δ′-niobium mononitride (P6₃/mmc), -0.8% biaxial strain in the (0001) plane by DFT (PBE) → density of states within about 0.2 eV of the Fermi energy 0.198 states/eV per atom, avg. Fermi velocity vF 4.419 10⁵ m/s, energy relative to the unstrained structure 3.176 meV/atom, average of the two in-plane principal stresses (tension taken as positive) -5.877 GPa